With PET-MAD, on structures that it relaxed and DFT didn't, we obtain for the (100) surface plane of NbPdTa<sub>10</sub> in P4/mmm (remark: on the Ta5Pd side of (100), next to Ta) a machine-learned force field (MLFF) energy of side-by-side H<sub>2</sub>O dissociation products at MLFF-optimized geometries of -2.74 eV.